Q: What does r2SCAN give for intermetallic Zr3Ni6Be2(211) surface in #229 (non-spin-polarized)?
A: The surface energy σ is 2.38 J/m².